Simulation summary

DFT (r2SCAN) predicts that orthorhombic Ga₄LaZn₂ (Cmmm) has a rigidity modulus of 28.3 GPa, a Young's modulus of 75.1 GPa, a ν of 0.33, a volumetric mass density of 6.81 g/cc, a bulk modulus of elasticity of 72.5 GPa and an elastic anisotropy index Aᵁ of 0.80.
DFT (r2SCAN) predicts that LuBiO3 (C2/c) has a Pugh's ductility index (B/G) of 1.64, a longitudinal sound velocity of 3.90 km/s, a vt of 2.26 km/s, an average acoustic velocity of 2.51 km/s, a θD of 299 K and a minimum lattice thermal conductivity κ_min of 0.75 W m-1 K-1.